Calculated properties

## C24H30Fe4O14 (P-1)
r²SCAN+rVV10 results
CBM effective mass: 8.40 m_e

## CaLaPd6 (P-6m2)
r²SCAN results
wavelength of the reflectance dip: 440 nm
dip reflectance: 44 %